* shorted capacitor of wurtzite Al0.67Sc0.33N (0001) on Mo(110) and under Ru(0001), 8 cation planes thick, ordered alloy with zigzag chains of the rarer cation, bcc Mo and hcp Ru strained to fit the film, abrupt single-domain model: TASK on r²SCAN+rVV10 geometries (remark: not checked against measurements) average electron barrier of the two contacts, poled up minus poled down -0.15 eV